Computed values

According to WC, a two-dimensional (2D) nanosheet of ZrTi3Te8 has an E_vac − E_F of 4.98 eV.
According to DFT (PBEsol), the (10-10) surface of AuCrTe2 (R-3m) (5.7 Å film) has a surface energy per unit area of 0.51 J m-2.
According to PET-OMat-S (machine-learned potential), Hf2Cr3Ir (P63/mmc) has a Hill-averaged shear modulus G_H of 63.09 GPa, a Young's modulus (Voigt–Reuss–Hill average) of 170.7 GPa, a stiffness matrix element C11 of 266.0 GPa, a stiffness matrix element C12 of 147.2 GPa, a stiffness matrix element C13 of 155.4 GPa and a stiffness matrix element C33 of 290.9 GPa.
According to HSE06 hybrid DFT, Ag2HgSiOTeSe2 (Cm) has a theoretical density of 6.072 g/cc, an average nearest-neighbor distance of 2.210 Å, a cell length a of 8.948 Å, a b lattice parameter of 8.054 Å, a unit-cell parameter c of 7.017 Å and a conventional-cell β of 126.2 degrees.
At the r2SCAN+rVV10 level, neutral Ga on the Mg site (next to 8 Au) in monoclinic Mg5Au6Ga (C2/m, no. 12) (supercell size: 24 atoms) (remark: doubtful) shows a density of states within about 0.4 eV of the Fermi energy of 0.313 states/eV per atom.
According to HSE06+D3(BJ), substitutional S on the Sb site in monoclinic SbAsTe3 (C2/m, no. 12) (1/6 substitution) has a computed occupied-unoccupied gap of 0.000 eV.
According to DFT-LDA, tetragonal SrPd2ZnGa (I-4m2, no. 119) has a density of states within about 0.4 eV of the Fermi energy of 0.442 states/eV per atom.
According to r2SCAN meta-GGA, triclinic Fe4Ni3 (P-1, no. 2) has a cell length a of 5.011 Å, a b lattice parameter of 5.677 Å and a unit-cell parameter c of 6.173 Å.